Simulation summary

We ran r2SCAN meta-GGA on AgCd2Sc [Fm-3m] and found that its K0 is 81 GPa. We ran DFT (PBEsol) on CGaNbTi [P-6m2] and found that its K0 is 175 GPa. We ran HSE06 hybrid DFT on In5Lu3 [Cmmm] and found that its K0 is 60 GPa. We ran CHGNet 0.3.0 (machine-learned potential) on CoLiO6Si2 [R3] and found that its K0 is 197 GPa. When BaLuTe2Br [P4/mmm] is calculated with DFT-LDA, the K0 is 45 GPa. We ran SevenNet-0 (machine-learned potential) on Cs2KInCl4 [Cm] and found that its K0 is 8 GPa. We ran r2SCAN meta-GGA on AsBa4ITe2 [I4/mmm] and found that its K0 is 29 GPa. When Cd2Mg3O6Zn [P3m1] is calculated with MACE-MPA-0+D3(BJ) (machine-learned potential), the K0 is 109 GPa. We ran HSE06 hybrid DFT on Al2Ir2La [I4/mmm] and found that its K0 is 122 GPa. We ran PET-OMAD-S (machine-learned potential) on AuGe3Sr [I4mm] and found that its K0 is 70 GPa. We ran r2SCAN meta-GGA on Ti2Cu2Co2ZnAl [P-4m2] and found that its K0 is 171 GPa. We ran DFT (PBEsol) on Au5Pu [P6/mmm] and found that its K0 is 132 GPa. When CaIn3 [Pm-3m] (on the lattice of CaPb3) is calculated with r2SCAN meta-GGA, the K0 is 21 GPa. We ran SevenNet-0 (machine-learned potential) on Li2Ga2O3Te [C2] and found that its K0 is 45 GPa. We ran PET-OMat-S (machine-learned potential) on ordered PbS0.2Se0.8 [I4/m] and found that its K0 is 45 GPa. We ran PET-OMat-S (machine-learned potential) on AlCu4Sc5 [P4/mmm] and found that its K0 is 84 GPa.